K5Na3Br8 (R-3m) by r2SCAN+rVV10 → hole eff. mass (ab plane) 3.0 m_e, effective mass of holes in the c direction 3.0 m_e
Ba3Ti3O8 (No. 2) by r2SCAN+U → effective mass of holes at 10° to the b-axis 0.74 m_e, m* of holes at 9° from the normal to (001) 7.1 m_e, hole effective mass at 11° from the normal to the bc plane 15 m_e
CsPrSiTe4 (P21/m) by r2SCAN+rVV10 → hole eff. mass (b direction) 0.26 m_e, hole effective mass at 5° from the a axis 3.0 m_e, m* of holes at 5° from the normal to (001) 3.9 m_e
C14H12BrClN2O4 (P21) by r2SCAN+rVV10 → hole eff. mass (b direction) 2.5 m_e
Ag2PtF8 (C2/m) by r2SCAN meta-GGA → effective mass of holes in the c direction 3.1 m_e, hole eff. mass (b direction) 6.5 m_e, hole effective mass perpendicular to the bc plane 31 m_e
K5InBr6 (C2/m) by r2SCAN+rVV10 → hole effective mass at 8° from [101] 2.8 m_e, hole effective mass at 7° from [10−1] 8.1 m_e, hole eff. mass (b direction) 21 m_e
AcPuO4(OH)2 (No. 2) by r2SCAN meta-GGA → hole effective mass at 10° from [1−1−1] 8.5 m_e, hole effective mass at 13° from [1−11] 10 m_e, hole effective mass at 21° from [11−1] 25 m_e
C10H12IN5O3 (P21) by r2SCAN+rVV10 → hole eff. mass (b direction) 3.7 m_e, effective mass of holes in the c direction 3.7 m_e
FrNa2NbO4 (No. 121) by r2SCAN meta-GGA → hole eff. mass (ab plane) 2.4 m_e, effective mass of holes in the c direction 3.2 m_e
Tl2MgSnSe4 (I-42m) by r2SCAN+rVV10 → hole eff. mass (ab plane) 0.36 m_e, effective mass of holes in the c direction 2.6 m_e
C4H2CuN2O2 (C2/c) by r2SCAN+rVV10 → hole eff. mass (b direction) 9.4 m_e, hole effective mass at 2° from the c axis 12 m_e
FrK2At3 (No. 164) by r2SCAN+rVV10 → hole eff. mass (ab plane) 2.5 m_e, effective mass of holes in the c direction 2.2 m_e
TlPb2InF8 (No. 10) by r2SCAN meta-GGA → hole effective mass at 3° from the a axis 1.7 m_e, m* of holes at 3° from the normal to (001) 28 m_e, hole eff. mass (b direction) 44 m_e
LaSc(BO3)2 (No. 148) by r2SCAN meta-GGA → hole eff. mass (ab plane) 2.6 m_e, effective mass of holes in the c direction 3.2 m_e
VBr2Cl (No. 63) by r2SCAN+U+rVV10 → hole eff. mass (b direction) 4.7 m_e, effective mass of holes in the c direction 5.0 m_e, mh* (∥ a) 6.3 m_e
NaBaNdGe3O9 (No. 19) by r2SCAN meta-GGA → mh* (∥ a) 12 m_e, hole eff. mass (b direction) 27 m_e, effective mass of holes in the c direction 43 m_e
C12H4Cl8CrN2 (C2/c) by r2SCAN+rVV10 → effective mass of holes in the c direction 2.7 m_e, hole effective mass perpendicular to the bc plane 24 m_e, hole eff. mass (b direction) 26 m_e
ZnGa2TeS3 (No. 1) by r2SCAN meta-GGA → hole effective mass at 7° from [11−1] 0.30 m_e, m* of holes at 19° from the normal to (001) 1.7 m_e, hole effective mass at 4° from [1−10] 8.3 m_e
C5H6BrNO4S (P21/c) by r2SCAN+rVV10 → hole effective mass perpendicular to the bc plane 7.3 m_e, hole eff. mass (b direction) 14 m_e, effective mass of holes in the c direction 19 m_e
C13H13ClFNO6 (No. 4) by r2SCAN+rVV10 → hole eff. mass (b direction) 4.8 m_e
CuCrAsO6 (No. 102) by r2SCAN+U → hole eff. mass (ab plane) 2.7 m_e, effective mass of holes in the c direction 5.1 m_e
Ta2RhIrSn2 (No. 6) by r2SCAN meta-GGA → hole eff. mass (b direction) 0.89 m_e, hole effective mass at 14° from the a axis 0.94 m_e, m* of holes at 14° from the normal to (001) 1.0 m_e
NaGaOSe (No. 26) by r2SCAN meta-GGA → mh* (∥ a) 0.60 m_e, effective mass of holes in the c direction 2.3 m_e, hole eff. mass (b direction) 2.9 m_e
Na3AcNp2Te6 (No. 12) by r2SCAN+rVV10 → hole effective mass at 20° from the a axis 0.45 m_e, m* of holes at 20° from the normal to (001) 1.3 m_e, hole eff. mass (b direction) 1.6 m_e